Computed values

* monoclinic ZrO2 (space group P21/c), nearest-neighbor Cl_O–Mg_Zr pair, charge -2, spin 1/2, on the O site with 3 Zr at a mean 2.09 Å, about C1 symmetry, nucleus: Zr with 7 O at 2.05 to 2.29 Å, 3.29 Å from the atom with the most spin: HSE06 hybrid DFT (remark: not checked against measurements) CQ(⁹¹Zr) -21.3 MHz, electric field gradient asymmetry parameter 0.19